[SevenNet-0 (machine-learned potential)] CaSe2 (Pna21): formation energy = -1.27 eV/atom
[MACE-MPA-0 (machine-learned potential)] ScMn2Zn4 (I4/mmm) (remark: not the ground state): formation energy = -0.12 eV/atom
[PET-OMat-S (machine-learned potential)] CaCoC (P4/nmm): formation energy = -0.13 eV/atom
[GGA-PBEsol] ordered ZrSe0.5S0.5 (Aem2): formation energy = -1.45 eV/atom
[GGA-PBEsol] YPd2Bi (Pm-3m): formation energy = -0.65 eV/atom
[OFR2] Sc5RhAu4 (P4/mmm) (remark: doubtful: it includes the strain energy of another functional's geometry): formation energy = -0.85 eV/atom
[GGA-PBEsol] AgZn5 (P-62m): formation energy = -0.04 eV/atom
[DFT-LDA] CoNi4Ru2Si4 (P3m1) (remark: doubtful: it includes the strain energy of another functional's geometry): formation energy = -0.44 eV/atom
[optB88-vdW] CdV2S6 (C2/m) (remark: doubtful: it includes the strain energy of another functional's geometry): formation energy = -0.93 eV/atom
[rVV10] C8H18N2Se4 (C2/m): formation energy = -0.07 eV/atom
[DFT-LDA] In6AsSb5 (Pmm2): formation energy = -0.11 eV/atom
[SevenNet-l3i5 (machine-learned potential)] ordered In0.5Ga0.5P0.5Sb0.5 (P3m1): formation energy = -0.21 eV/atom
[PET-MAD-S 1.6 (machine-learned potential)] YScZnIn (P-43m): formation energy = -0.50 eV/atom
[GGA-PBEsol] TbRu2GeC (Cmcm): formation energy = -0.49 eV/atom
[SCAN+rVV10] ordered Zr2.5Ti0.5GaC (Amm2): formation energy = -0.80 eV/atom
[GGA-PBEsol] KTiSe2 (C2/c): formation energy = -1.14 eV/atom
[HSE] Hf3Pd4Si4 (Immm): formation energy = -0.97 eV/atom
[RPA@r2SCAN] AlB3As4 (R3m): formation energy = -0.10 eV/atom
[PET-OMat-S (machine-learned potential)] CoRh6Ag (P4/mmm) (remark: not the ground state): formation energy = 0.16 eV/atom
[PET-OMat-S (machine-learned potential)] ordered Lu4FeIn0.5Ga2.5 (I4/mmm): formation energy = -0.40 eV/atom
[vdW-DF] Ba2Ca2AsBiS (I4mm) (remark: doubtful: it includes the strain energy of another functional's geometry): formation energy = -1.52 eV/atom
[WC] SrPbW2O8 (I-4) (remark: doubtful: it includes the strain energy of another functional's geometry): formation energy = -2.40 eV/atom
[r²SCAN] CoPt2Cu (P4/mmm): formation energy = -0.17 eV/atom
[WC] ordered NaNbSe0.5S2.5 (Cm) (remark: doubtful: it includes the strain energy of another functional's geometry): formation energy = -1.09 eV/atom
[GGA-PBEsol] In4BNAs4 (R3m): formation energy = 0.16 eV/atom
[SevenNet-0 (machine-learned potential)] La2Zr2S7 (Fd-3m): formation energy = -1.79 eV/atom
[GGA-PBEsol] CuCd2GaS4 (I-42m): formation energy = -0.61 eV/atom
[GGA-PBEsol] Mo4IrRhCo2 (P4/mmm): formation energy = -0.12 eV/atom
[DFT-LDA] Al3BN4 (P-6m2) (remark: doubtful: it includes the strain energy of another functional's geometry): formation energy = -1.08 eV/atom
[SevenNet-l3i5 (machine-learned potential)] Cd3Dy (I4/mmm) (remark: doubtful): formation energy = -0.27 eV/atom
[GGA-PBEsol] Ti5NbFe6 (Immm): formation energy = -0.41 eV/atom
[GGA-PBEsol] BeHg2Zn2Se5 (R3m): formation energy = -0.44 eV/atom